{"formula": "ZrTa8Nb2", "sg": "C2/m", "xc": "r²SCAN", "B_0 [GPa]": 178}
{"formula": "Zn4CdO5", "sg": "I-4m2", "xc": "r²SCAN", "Pugh's ratio B/G": 4.31, "speed of longitudinal sound waves [km/s]": 5.53, "transverse sound velocity [km/s]": 2.33, "average elastic wave velocity v_m [km/s]": 2.64, "Debye temperature [K]": 337, "κ_min [W m-1 K-1]": 1.0}
{"formula": "YLaSb2", "sg": "R-3m", "case": "Mössbauer hyperfine parameters of 121Sb", "xc": "r²SCAN+rVV10", "chemical isomer shift of antimony with respect to InSb [mm/s]": 1.24, "antimony nuclear quadrupole coupling e²Qq [mm/s]": -0.02, "V_zz(Sb) [×10²¹ V/m²]": 0.051, "Sb quadrupolar asymmetry parameter η_Q": 0.00}
{"formula": "Zn2AgIr", "sg": "P4/mmm", "xc": "r²SCAN", "spectral width of the indefinite-permittivity range [eV]": 0.00, "interband ε_2 averaged over 800–2500 nm": 14}
{"formula": "Ni2YLaB2N2", "sg": "P4mm", "xc": "r²SCAN", "V_zz(Ni) [×10²¹ V/m²]": -0.94, "Ni quadrupolar asymmetry parameter η_Q": 0.75, "unsigned quadrupole coupling constant (QCC) of Ni [MHz]": 3.68, "Ni NQR frequency ν_NQR (highest line) [MHz]": 2.00}
{"formula": "CuSeF6", "sg": "P-1", "xc": "r²SCAN", "density of states effective mass for electrons [m_e]": 4.2, "effective conduction band density of states (300 K) [cm⁻³]": 2.2e+20, "splitting between the lowest CB and the next like-spin CB [eV]": 2.70, "effective mass (holes) [m_e]": 1.4, "density of states effective mass of holes [m_e]": 1.8, "N_V (300 K) [cm⁻³]": 5.8e+19}
{"formula": "Y3ErCs4Se8", "sg": "R-3m", "xc": "r²SCAN+rVV10 shifted to the HSE06 gap", "refractive index at 589 nm (E ⊥ c)": 2.44, "refractive index along the c axis at 589 nm": 2.36}
{"formula": "NaCs2AsF6", "sg": "Fm-3m", "xc": "r²SCAN", "NN As–F separation [angstrom]": 2.07, "NN Na–F separation [angstrom]": 2.36, "NN Cs–F separation [angstrom]": 3.14}
{"formula": "ScBi", "sg": "P63/mmc", "xc": "r²SCAN+rVV10", "plasma energy [eV]": 2.29, "square root of the mean-square Fermi velocity [×10⁵ m/s]": 5.30, "ρλ [×10⁻¹⁶ Ω m²]": 54.4, "minimum unscreened plasma frequency [eV]": 2.14, "largest principal value of ω_p [eV]": 2.36, "electrical resistivity times electron mean free path (ρ·λ) for transport along the best axis [×10⁻¹⁶ Ω m²]": 50.0}
{"formula": "cubic perovskite NiLaO3", "xc": "r²SCAN+U", "reflectance (λ = 450 nm) [%]": 18, "reflectance (λ = 550 nm) [%]": 12, "reflectance (λ = 633 nm) [%]": 13, "reflectance (λ = 650 nm) [%]": 14}
{"formula": "C7H5NdO7S", "sg": "P-1", "xc": "r²SCAN+rVV10 shifted to the HSE06 gap", "refractive index in the long-wavelength limit": 1.80, "high-frequency dielectric constant ε_∞": 3.23, "589 nm refractive index": 1.84, "optical birefringence (λ → ∞)": 0.313, "optical birefringence at 589 nm": 0.359, "V-number": 24}
{"formula": "ZrNiSe2", "sg": "P2/m", "xc": "r²SCAN", "ρλ product along the least favorable axis [×10⁻¹⁶ Ω m²]": 128}
{"formula": "Au8Sb", "sg": "I4/mmm", "xc": "r²SCAN", "interband ε_2 averaged over 800–2500 nm": 58}
{"formula": "Hf2OsH2", "sg": "I4/mmm", "xc": "r²SCAN", "free-carrier plasma energy without interband screening [eV]": 2.72, "energy of the lowest plasmon mode [eV]": 16.83, "solar-weighted absorptance of an optically thick sample [%]": 55, "visible light transmittance of a 10 nm film [%]": 28, "spectral width of the indefinite-permittivity range [eV]": 0.00, "interband ε_2 averaged over 800–2500 nm": 19}
{"formula": "AgMnTeO6", "sg": "P-31c", "xc": "r²SCAN", "Te 5p orbital occupancy per atom": 1.2, "band center ε_5p − E_F of occupied Te states [eV]": -6.19, "O 2p orbital occupancy per atom": 4.9, "band center ε_2p − E_F of occupied O states [eV]": -3.50}
{"formula": "VTl3S4", "sg": "I-43m", "xc": "r²SCAN+rVV10", "pressure derivative of the band gap [meV/GPa]": -63.0, "computed derivative of the band gap with respect to ln V [eV]": 1.88, "computed derivative of the smallest direct gap with respect to ln V [eV]": 1.88, "incompressibility K [GPa]": 29.9}
{"formula": "FrY3F10", "sg": "Fm-3m", "xc": "r²SCAN shifted to the HSE06 gap", "direct-transition absorption onset at α = 10 × 10⁴ cm⁻¹ [eV]": 10.09, "direct contribution to the absorption coefficient at 589 nm [per μm]": 0.00, "ideal solar cell efficiency for a 0.5 μm thick absorber with direct absorption only [%]": 0.0}
{"formula": "Co2NiPt", "sg": "Pmma", "xc": "r²SCAN with spin–orbit coupling", "MAE/V [MJ/m³]": 1.67, "E_MCA [meV per magnetic atom]": 0.17, "μ₀H_a [T]": 3.5, "κ (magnetic hardness)": 1.20, "upper bound on (BH)_max [kJ/m³]": 290, "spin magnetization [T]": 1.21}
{"formula": "CsK2AlAs2", "sg": "Ibam", "xc": "r²SCAN+rVV10", "avg. Bader vol. (Cs) [Å3]": 40.3, "avg. Bader vol. (K) [Å3]": 25.2, "avg. Bader vol. (Al) [Å3]": 8.6, "avg. Bader vol. (As) [Å3]": 50.0}
{"formula": "C6H6N4Ni", "sg": "Pbcn", "xc": "r²SCAN+rVV10 shifted to the HSE06 gap", "refractive index in the long-wavelength limit": 1.76, "high-frequency dielectric constant ε_∞": 3.11, "589 nm refractive index": 1.79, "optical birefringence (λ → ∞)": 0.062, "optical birefringence at 589 nm": 0.068, "V-number": 39}
{"formula": "InIrLi2", "sg": "F-43m", "xc": "r²SCAN", "NN Li–In separation [angstrom]": 2.71, "NN Li–Ir separation [angstrom]": 2.71, "smallest lithium–lithium separation d_min [angstrom]": 2.71}
{"formula": "Co6OF11", "sg": "Cm", "xc": "r²SCAN+U", "C46 [GPa]": 17.9}
{"formula": "InZr2Hf", "sg": "P4/mmm", "xc": "r²SCAN", "NN Hf–Zr separation [angstrom]": 3.14, "NN Zr–In separation [angstrom]": 3.14}
{"formula": "TiIr2Be", "sg": "Fm-3m", "xc": "r²SCAN", "wavelength of the dip in reflectivity [nm]": 420, "R at the reflectance dip [%]": 45}